| formula | symmetry | case | functional | remark | Seebeck coefficient S at T = 300 K and doping concentration 1e+18 cm⁻³ [μV K⁻¹] | Seebeck coefficient S at T = 300 K and doping concentration 1e+19 cm⁻³ [μV K⁻¹] | Seebeck coefficient S at T = 300 K and doping concentration 1e+20 cm⁻³ [μV K⁻¹] | Seebeck coefficient S at T = 300 K and doping concentration 1e+21 cm⁻³ [μV K⁻¹] |
|---|---|---|---|---|---|---|---|---|
| PtSi3P2 | P1 | holes | r2SCAN + SOC | The undoped crystal's own electrons and holes change the coefficient by 10 μV/K or more up to 10¹⁹ per cm³ at 900 K, and the second set's often at heavier doping and lower temperature too. Those values hang on the gap, and on giving electrons and holes the same relaxation time. r2SCAN usually makes a gap too narrow. HSE06 gives these bands a gap of 1.00 eV | 440 | 255 | 122 | 42 |